Computed values

With r2SCAN, harmonic, we obtain for holmium pyrogermanate (space group Fd-3m, no. 227) (element: Ho) an RMS displacement of Ho along one axis at 298 K (r2SCAN) of 0.069 Å.